At the PBEsol level, tantalum tungsten carbide (Ta3WC4) in P2/m (remark: doubtful: it includes the strain energy of another functional's geometry) shows an energy difference ΔE with respect to the C2/m arrangement having 42% dissimilar-atom pairs of 0.826 meV atom⁻¹.
According to SCAN, magnesium zinc oxide (Mg3ZnO4) in Cmmm (remark: doubtful: it includes the strain energy of another functional's geometry) has an energy difference ΔE with respect to the C2/m arrangement having 42% dissimilar-atom pairs of 0.678 meV atom⁻¹.